Within r²SCAN+rVV10, hexagonal CaOHCl (space group P63mc) is found to have a ΔHf of -2.37 eV per atom.
Within HSEsol, cubic InCuRb2Cl6 (space group Fm-3m) is found to have a ΔHf of -1.50 eV per atom.
TlLa2NbO6 (space group C2/m) was studied in HSE06, where its ΔHf equals -2.92 eV per atom.
hexagonal SnCuY (space group P63/mmc) was studied in r2SCAN, where its ΔHf equals -0.60 eV per atom.
AlHTe (space group Pmn21) was studied in HSE06, where its ΔHf equals -0.31 eV per atom.
Within r²SCAN+rVV10, orthorhombic MgCs2I3Br (space group Immm) is found to have a ΔHf of -1.65 eV per atom.
Within r2SCAN, orthorhombic CuCa2LiN2 (space group Pmmm) is found to have a ΔHf of -0.72 eV per atom.
BaCaFe4O7 (space group Cc) was studied in r²SCAN+U, where its ΔHf equals -2.11 eV per atom.
L21 AlZrNi2 was studied in r2SCAN, where its ΔHf equals -0.61 eV per atom.
Within vdW-DF3-opt2, monoclinic SnRb2Br5Cl (space group Cm) is found to have a ΔHf of -1.31 eV per atom.
Within r2SCAN, hexagonal Rh3UB2 (space group P6/mmm) is found to have a ΔHf of -0.63 eV per atom.
W2Mn3B5 (space group Cmcm) was studied in r2SCAN, where its ΔHf equals -0.43 eV per atom.
Within r2SCAN, cubic SbSI (space group F-43m) is found to have a ΔHf of -0.33 eV per atom. Experimentally, SbSI (phase not stated) has a formation enthalpy of -25.4 kcal/mol (vapour pressure measurement).
tetragonal V4NbC4 (space group I4/m) was studied in PBEsol, where its ΔHf equals -0.57 eV per atom.
tetragonal FeCuCs2Cl6 (space group I4/mmm) was studied in r²SCAN+U+rVV10, where its ΔHf equals -1.53 eV per atom.
orthorhombic AlMgF5 (space group Immm) was studied in r2SCAN, where its ΔHf equals -3.81 eV per atom.